First-principles data

gaseous SnH2(NHMe2), name: (dimethylamine)dihydridotin by ωB97X-D3(BJ) -> Hirshfeld charge on the Sn atom 0.03 e, Hirshfeld charge on each lone H on the central Sn -0.16 e, Hirshfeld charge on the dimethylamine ligand 0.29 e
reaction Ni(Me-amd)* → Ni* + Me-amd* on Ni(111), Me-amd: N,N'-dimethylacetamidinate by rev-vdW-DF2 -> Ni-N distance in the transition state (breaking bond) 3.47 Å, magnitude of the transition state's imaginary frequency (rigid slab) 52 cm-1, net Bader charge on the adsorbate in the transition state -0.38 e, zero-point correction to the forward barrier -0.02 eV